Computed values

[SevenNet-l3i5 (machine-learned potential)] vanadium tantalum niobium carbide VTaNbC3 (space group I4mm): shear modulus (VRH average) = 164.6 GPa, aggregate Young's modulus Y (VRH) = 425.0 GPa, elastic constant C11 = 576.5 GPa, elastic constant C12 = 311.1 GPa, elastic constant C13 = 144.5 GPa, elastic constant C33 = 697.9 GPa
[PET-OMat-S (machine-learned potential)] CaMn2S3 (space group P-3m1): shear modulus (VRH average) = 37.30 GPa, aggregate Young's modulus Y (VRH) = 93.92 GPa, elastic constant C11 = 117.1 GPa, elastic constant C12 = 45.87 GPa, elastic constant C13 = 35.44 GPa, elastic constant C33 = 117.2 GPa
[PET-OMat-S (machine-learned potential)] YAlO3 (space group R-3c) (remark: doubtful: the cell is unstable against strain in DFT): shear modulus (VRH average) = 41.68 GPa, aggregate Young's modulus Y (VRH) = 116.6 GPa, elastic constant C11 = 266.6 GPa, elastic constant C12 = 251.1 GPa, elastic constant C13 = 87.92 GPa, elastic constant C33 = 347.2 GPa
[RPBE] galena (lead monosulfide): shear modulus (VRH average) = 29.13 GPa, aggregate Young's modulus Y (VRH) = 72.96 GPa, elastic constant C11 = 113.8 GPa, elastic constant C12 = 16.83 GPa, elastic constant C44 = 20.45 GPa; vs expt.: shear modulus 33 GPa (cubic, 293 K, polycrystal average from single-crystal data), Young's modulus 84 GPa (cubic, polycrystal, 293 K, isotropic average from single-crystal data), C11 126.1 GPa (rock salt, 300 K), C12 29.8 GPa (galena, single crystal, 298 K), C44 24.8 GPa (300 K)
[PBEsol] iridium monosilicide (space group P2_13): shear modulus (VRH average) = 93.75 GPa, aggregate Young's modulus Y (VRH) = 252.4 GPa, elastic constant C11 = 394.5 GPa, elastic constant C12 = 212.8 GPa, elastic constant C44 = 95.74 GPa, Poisson's ratio from the Hill-averaged bulk and shear moduli = 0.346
[PBE+D3(BJ)] indium gallium aluminum oxide InGaAl2O6 (space group R3): shear modulus (VRH average) = 107.4 GPa, aggregate Young's modulus Y (VRH) = 272.2 GPa, elastic constant C11 = 383.0 GPa, elastic constant C12 = 153.3 GPa, elastic constant C13 = 98.54 GPa
[PBEsol] magnesium zinc tin oxide MgZnSn2O6 (space group R3): shear modulus (VRH average) = 63.47 GPa, aggregate Young's modulus Y (VRH) = 167.6 GPa, elastic constant C11 = 289.2 GPa, elastic constant C12 = 135.8 GPa, elastic constant C13 = 89.61 GPa
[MACE-MPA-0 (machine-learned potential)] Ga2PSb (space group P-4m2), on the lattice of In2PSb: shear modulus (VRH average) = 23.11 GPa, aggregate Young's modulus Y (VRH) = 47.02 GPa, elastic constant C11 = 47.06 GPa, elastic constant C12 = -4.73 GPa, elastic constant C13 = 5.87 GPa, elastic constant C33 = 37.95 GPa
[PET-OMAD-S (machine-learned potential)] zinc blende cadmium(II) selenide: shear modulus (VRH average) = 14.72 GPa, aggregate Young's modulus Y (VRH) = 40.31 GPa, elastic constant C11 = 62.38 GPa, elastic constant C12 = 45.65 GPa, elastic constant C44 = 21.49 GPa, Poisson's ratio from the Hill-averaged bulk and shear moduli = 0.369; vs expt.: CdSe (F-43m): Young's modulus 53 GPa (film, on GaSb (211)B substrate, nanoindentation); CdSe (P63mc): shear modulus 15 GPa (polycrystal, 298 K), Poisson's ratio 0.37
[SevenNet-0 (machine-learned potential)] In-Pd-Au compound InPd6Au (space group P4/mmm): shear modulus (VRH average) = 31.04 GPa, aggregate Young's modulus Y (VRH) = 86.89 GPa, elastic constant C11 = 167.0 GPa, elastic constant C12 = 130.5 GPa, elastic constant C13 = 135.4 GPa, elastic constant C33 = 164.8 GPa
[PET-OMat-S (machine-learned potential)] tungsten rhenium oxide W2ReO9 (space group Cmmm): shear modulus (VRH average) = 109.4 GPa, aggregate Young's modulus Y (VRH) = 270.7 GPa, Poisson's ratio from the Hill-averaged bulk and shear moduli = 0.237, longitudinal sound speed in the polycrystalline material = 7.131 km s⁻¹, isotropic aggregate VS = 4.186 km s⁻¹, Debye characteristic temperature from elastic data = 554.5 K
[PBE] barium disulfide (space group C2/c): shear modulus (VRH average) = 14.27 GPa, aggregate Young's modulus Y (VRH) = 37.81 GPa, Poisson's ratio from the Hill-averaged bulk and shear moduli = 0.325, longitudinal sound speed in the polycrystalline material = 3.861 km s⁻¹, isotropic aggregate VS = 1.966 km s⁻¹, Debye characteristic temperature from elastic data = 210.6 K
[PBEsol] cadmium zinc oxide CdZn3O4 (space group Amm2): shear modulus (VRH average) = 26.66 GPa, aggregate Young's modulus Y (VRH) = 74.41 GPa, Poisson's ratio from the Hill-averaged bulk and shear moduli = 0.396, longitudinal sound speed in the polycrystalline material = 5.182 km s⁻¹, isotropic aggregate VS = 2.154 km s⁻¹
[MACE-MPA-0+D3(BJ) (machine-learned potential)] beryllium cadmium mercury selenide BeCd2HgSe4 (space group Pmm2): shear modulus (VRH average) = 16.42 GPa, aggregate Young's modulus Y (VRH) = 44.64 GPa
[PET-OMat-S (machine-learned potential)] Sn3C2Ge (space group Imm2): shear modulus (VRH average) = 46.76 GPa, aggregate Young's modulus Y (VRH) = 117.7 GPa, Poisson's ratio from the Hill-averaged bulk and shear moduli = 0.259, Vickers hardness HV from an empirical formula = 7.061 GPa, longitudinal sound speed in the polycrystalline material = 4.808 km s⁻¹, isotropic aggregate VS = 2.742 km s⁻¹
[PBEsol] cubic rubidium magnesium trifluoride: shear modulus (VRH average) = 47.07 GPa, aggregate Young's modulus Y (VRH) = 116.4 GPa, elastic constant C11 = 130.9 GPa, elastic constant C12 = 45.17 GPa, elastic constant C44 = 50.11 GPa